Formula	Symmetry	Case	Functional	Volume [Å3/atom]
Hf2TiSSe5	Cm, no. 8	P = 1.5 GPa	SCAN+rVV10	22.7
CsRbLa2O4	P-6m2, no. 187	+1.5% equibiaxial strain in (0001)	r2SCAN	20.9